Simulation summary

MoSi2 (space group I4/mmm), Cu on Mo's site by RPBE (remark: not checked against measurements) → formation energy relative to the most stable Cu site in the extreme Mo-rich limit, where a native defect has zero formation energy 5.15 eV, formation energy relative to the most stable Cu site in the extreme Si-rich limit, where a native defect has zero formation energy 0.00 eV, ΔE_f relative to the most stable Cu site (midpoint chemical potentials) 1.14 eV
cubic CoSi2 (space group Fm-3m), Cu_Co by RPBE (remark: not checked against measurements) → formation energy relative to the most stable Cu site in the extreme Co-rich limit, where a native defect has zero formation energy 0.00 eV, formation energy relative to the most stable Cu site in the extreme Si-rich limit, where a native defect has zero formation energy 0.00 eV, ΔE_f relative to the most stable Cu site (midpoint chemical potentials) 0.00 eV
RhSi (space group Pnma), Cu on Rh's site by DFT-r2SCAN (remark: not checked against measurements) → formation energy relative to the most stable Cu site in the extreme Rh-rich limit, where a native defect has zero formation energy 2.52 eV, formation energy relative to the most stable Cu site in the extreme Si-rich limit, where a native defect has zero formation energy 0.00 eV, ΔE_f relative to the most stable Cu site (midpoint chemical potentials) 0.00 eV
orthorhombic NiSi (space group Pnma), Cu_Si by RPBE (remark: not checked against measurements) → formation energy relative to the most stable Cu site in the extreme Ni-rich limit, where a native defect has zero formation energy 0.00 eV, formation energy relative to the most stable Cu site in the extreme Si-rich limit, where a native defect has zero formation energy 2.28 eV, ΔE_f relative to the most stable Cu site (midpoint chemical potentials) 0.41 eV
hexagonal TaSi2 (space group P6_222), Cu_Si by RPBE (remark: not checked against measurements) → formation energy relative to the most stable Cu site in the extreme Ta-rich limit, where a native defect has zero formation energy 0.00 eV, formation energy relative to the most stable Cu site in the extreme Si-rich limit, where a native defect has zero formation energy 1.48 eV, ΔE_f relative to the most stable Cu site (midpoint chemical potentials) 0.00 eV
cubic NiSi2 (space group Fm-3m), Cu_i by DFT-r2SCAN (remark: not checked against measurements; the real crystal may never be dilute in its defects) → formation energy relative to the most stable Cu site in the extreme Ni-rich limit, where a native defect has zero formation energy 3.12 eV, formation energy relative to the most stable Cu site in the extreme Si-rich limit, where a native defect has zero formation energy 2.92 eV, ΔE_f relative to the most stable Cu site (midpoint chemical potentials) 2.74 eV
cubic CoSi (space group P2_13), Cu_Co by RPBE (remark: not checked against measurements) → formation energy relative to the most stable Cu site in the extreme Co-rich limit, where a native defect has zero formation energy 1.60 eV, formation energy relative to the most stable Cu site in the extreme Si-rich limit, where a native defect has zero formation energy 0.00 eV, ΔE_f relative to the most stable Cu site (midpoint chemical potentials) 0.00 eV
hexagonal NbSi2 (space group P6_222), Cu_Si by DFT-PBEsol (remark: not checked against measurements) → formation energy relative to the most stable Cu site in the extreme Nb-rich limit, where a native defect has zero formation energy 0.00 eV, formation energy relative to the most stable Cu site in the extreme Si-rich limit, where a native defect has zero formation energy 2.32 eV, ΔE_f relative to the most stable Cu site (midpoint chemical potentials) 0.00 eV
orthorhombic Ni2Si (space group Pnma), Cu_Ni, Ni site, Wyckoff 4c, nearest neighbor Si, d_NN = 2.29 Å by DFT-PBEsol (remark: not checked against measurements) → formation energy relative to the most stable Cu site in the extreme Ni-rich limit, where a native defect has zero formation energy 1.11 eV, formation energy relative to the most stable Cu site in the extreme Si-rich limit, where a native defect has zero formation energy 0.13 eV, ΔE_f relative to the most stable Cu site (midpoint chemical potentials) 0.13 eV
ZrSi2 (space group Cmcm), off-center Cu on Zr's site by DFT-r2SCAN (remark: not checked against measurements) → formation energy relative to the most stable Cu site in the extreme Zr-rich limit, where a native defect has zero formation energy 4.00 eV, formation energy relative to the most stable Cu site in the extreme Si-rich limit, where a native defect has zero formation energy 0.00 eV, ΔE_f relative to the most stable Cu site (midpoint chemical potentials) 1.65 eV